Crystal, Case, Theory, Remark, O 1s XPS binding energy shift (initial-state approximation) referenced to the mean of all O sites in the defect-free film [eV], Initial-state oxygen 1s core-electron binding energy minus that of the same atom without the defect [eV]
a-In-Zn-O (cation ratio In:Zn = 1:2), "O atom (bonded to 1 In and 3 Zn; 3.88 Å from the defect) at an O vacancy (charge +2; the missing O was bonded to 3 In and 1 Zn; nearest metals In at 2.2 Å, Zn at 2.2 Å, In at 2.5 Å, In at 2.5 Å and Zn at 3.2 Å)", r2SCAN, "not checked against measurements; a learned potential made the glass; includes a lasting rearrangement of the glass; without the cell's charged background, about 0.2 eV higher per unit of positive charge; with the core hole its sign may differ", 0.31, 0.05
amorphous In-Ga-Zn oxide (In:Ga:Zn = 3:2:1), "O atom (bonded to 3 In and 1 Zn; 3.19 Å from the defect) at an O vacancy holding one H (charge -1; as H on metal; the missing O was bonded to 1 In, 1 Ga and 1 Zn; nearest metals Zn at 1.9 Å, Ga at 1.9 Å, In at 2.2 Å, Ga at 3.2 Å and In at 3.7 Å)", r2SCAN, "not checked against measurements; a learned potential made the glass; metals trap two of the electrons, and in HSE06 such forms are almost never as stable as charge +1; without the cell's charged background, about 0.2 eV higher per unit of positive charge; with the core hole its sign may differ", 0.26, -0.12
a-Ga-Zn-O (cation ratio Ga:Zn = 1:1), "O atom (bonded to 1 Ga and 2 Zn; 3.46 Å from the defect) at an O vacancy holding one H (charge +1; as H on metal; the missing O was bonded to 2 Ga and 2 Zn; nearest metals Ga at 1.8 Å, Ga at 2.1 Å, Zn at 2.4 Å, Zn at 2.4 Å and Zn at 3.5 Å)", r2SCAN, "not checked against measurements; a learned potential made the glass; without the cell's charged background, about 0.2 eV higher per unit of positive charge; with the core hole its sign may differ", 0.14, 0.15
amorphous In-Ga oxide (In:Ga = 1:1), "O atom (bonded to 3 In and 1 Ga; 3.15 Å from the defect) at an O vacancy holding two H (charge 0; as two H on metals; the missing O was bonded to 3 In and 1 Ga; nearest metals In at 1.9 Å, In at 2.1 Å, Ga at 2.4 Å, In at 2.5 Å and In at 3.9 Å)", r2SCAN, not checked against measurements; a learned potential made the glass; with the core hole its sign may differ, 0.31, -0.04
a-In-Zn-O (cation ratio In:Zn = 2:1), "O atom (bonded to 3 In and 1 Zn; 3.27 Å from the defect) at interstitial H (charge +1; as a hydroxyl; nearest metals In at 2.7 Å, In at 2.8 Å, Zn at 2.8 Å, In at 2.9 Å and In at 3.1 Å)", r2SCAN, "not checked against measurements; a learned potential made the glass; without the cell's charged background, about 0.2 eV higher per unit of positive charge; with the core hole its sign may differ", 0.40, 0.25
a-In-Zn-O (cation ratio In:Zn = 1:1), "O atom (bonded to 2 In and 1 Zn; 2.14 Å from the defect) at interstitial H (charge -1; as a hydroxyl; nearest metals Zn at 2.3 Å, Zn at 2.5 Å, In at 2.8 Å, Zn at 3.3 Å and In at 3.3 Å)", r2SCAN, "not checked against measurements; a learned potential made the glass; it may ionize in a larger cell; metals trap two of the electrons, and in HSE06 such forms are almost never as stable as charge +1; without the cell's charged background, about 0.2 eV higher per unit of positive charge; with the core hole its sign may differ", -0.36, -0.43
non-crystalline In–Ga–Zn oxide with [In]:[Ga]:[Zn] = 3:1:1, "O atom (bonded to 2 In and 1 Ga; 2.66 Å from the defect) at interstitial H (charge -1; as H on metal; nearest metals In at 1.7 Å, Ga at 2.4 Å, Ga at 2.9 Å, In at 2.9 Å and In at 3.2 Å)", r2SCAN, "not checked against measurements; a learned potential made the glass; usually not the lowest form at this charge; without the cell's charged background, about 0.2 eV higher per unit of positive charge; with the core hole its sign may differ", -0.28, -0.05
a-In-Ga-O (cation ratio In:Ga = 1:5), "O atom (bonded to 3 Ga; 2.61 Å from the defect) at interstitial H (charge +1; as a hydroxyl; nearest metals Ga at 2.3 Å, In at 2.6 Å, Ga at 2.7 Å, In at 2.9 Å and In at 2.9 Å)", r2SCAN, "not checked against measurements; a learned potential made the glass; without the cell's charged background, about 0.2 eV higher per unit of positive charge; with the core hole its sign may differ", 0.51, 0.05
amorphous In-Ga-Zn oxide (In:Ga:Zn = 10:1:1), "O atom (bonded to 2 In and 1 Ga; 3.18 Å from the defect) at an O vacancy (charge 0; the missing O was bonded to 2 In, 1 Ga and 1 Zn; nearest metals In at 1.4 Å, Ga at 1.7 Å, In at 2.5 Å, Zn at 2.6 Å and In at 3.5 Å)", r2SCAN, not checked against measurements; a learned potential made the glass; with the core hole its sign may differ, -0.27, -0.10
amorphous In-Ga-Zn oxide (In:Ga:Zn = 2:1:2), "O atom (bonded to 1 In, 2 Ga and 1 Zn; 2.82 Å from the defect) at an O vacancy (charge +2; the missing O was bonded to 2 In and 1 Zn; nearest metals In at 2.3 Å, Zn at 2.6 Å, Zn at 2.8 Å, In at 2.9 Å and Zn at 3.2 Å)", r2SCAN, "not checked against measurements; a learned potential made the glass; without the cell's charged background, about 0.2 eV higher per unit of positive charge; with the core hole its sign may differ", 0.70, 0.15
non-crystalline In–Ga–Zn oxide with [In]:[Ga]:[Zn] = 1:3:6, "O atom (neighbours Ga at 1.86 Å (which has 4 O), Zn at 1.91 Å (4 O), Zn at 2.00 Å (4 O), Zn at 2.14 Å (5 O); 3.31 Å from the defect) at an O vacancy with one H 3.7 Å away (charge -1; as H on metal; the missing O was bonded to 1 Ga and 3 Zn; the metals nearest to the vacant site are Ga at 1.3 Å, Ga at 1.7 Å, Zn at 2.3 Å, Zn at 3.3 Å and Zn at 3.4 Å)", r2SCAN, "not checked against measurements; a learned potential made the glass; metals trap two of the electrons, and in HSE06 such forms are almost never as stable as charge +1; without the cell's charged background, about 0.2 eV higher per unit of positive charge; with the core hole its sign may differ", -0.09, -0.48
non-crystalline In–Ga–Zn oxide with [In]:[Ga]:[Zn] = 4:1:1, "O atom (bonded to 3 In; 3.54 Å from the defect) at interstitial H (charge +1; as a hydroxyl; nearest metals In at 2.5 Å, Zn at 2.5 Å, In at 2.6 Å, In at 2.8 Å and In at 3.0 Å)", r2SCAN, "not checked against measurements; a learned potential made the glass; without the cell's charged background, about 0.2 eV higher per unit of positive charge; with the core hole its sign may differ", -0.61, 0.08
non-crystalline In–Ga–Zn oxide with [In]:[Ga]:[Zn] = 2:1:3, "O atom (bonded to 1 In and 2 Ga; 3.84 Å from the defect) at an O vacancy (charge 0; the missing O was bonded to 3 In and 1 Zn; nearest metals In at 2.2 Å, In at 2.3 Å, Zn at 2.4 Å, Zn at 3.2 Å and Zn at 3.2 Å)", r2SCAN, not checked against measurements; a learned potential made the glass; it may ionize in a larger cell; includes a lasting rearrangement of the glass; with the core hole its sign may differ, 0.25, 0.15
amorphous Ga-Zn oxide (Ga:Zn = 2:1), "O atom (bonded to 1 Ga and 2 Zn; 3.10 Å from the defect) at an O vacancy (charge +2; the missing O was bonded to 3 Ga; nearest metals Ga at 2.0 Å, Ga at 2.5 Å, Ga at 3.1 Å, Ga at 3.5 Å and Ga at 3.5 Å)", r2SCAN, "not checked against measurements; a learned potential made the glass; without the cell's charged background, about 0.2 eV higher per unit of positive charge; with the core hole its sign may differ", -0.59, -0.06
a-Ga-Zn-O (cation ratio Ga:Zn = 1:5), "O atom (bonded to 4 Zn; 2.59 Å from the defect) at interstitial H (charge -1; as H on metal; nearest metals Zn at 1.8 Å, Zn at 1.8 Å, Zn at 2.6 Å, Zn at 2.8 Å and Zn at 2.8 Å)", r2SCAN, "not checked against measurements; a learned potential made the glass; usually not the lowest form at this charge; without the cell's charged background, about 0.2 eV higher per unit of positive charge; with the core hole its sign may differ", -0.41, -0.28
a-In-Ga-O (cation ratio In:Ga = 2:1), "O atom (neighbours Ga at 1.85 Å (which has 4 O), In at 2.10 Å (5 O), In at 2.30 Å (5 O); 2.93 Å from the defect) at an O vacancy holding one H (charge -1; as H on metal; the missing O was bonded to 2 In and 2 Ga; nearest metals In at 1.9 Å, Ga at 2.1 Å, In at 2.2 Å, Ga at 2.3 Å and Ga at 3.4 Å)", r2SCAN, "not checked against measurements; a learned potential made the glass; it may ionize in a larger cell; metals trap two of the electrons, and in HSE06 such forms are almost never as stable as charge +1; includes a lasting rearrangement of the glass; without the cell's charged background, about 0.2 eV higher per unit of positive charge; with the core hole its sign may differ", -0.58, -0.51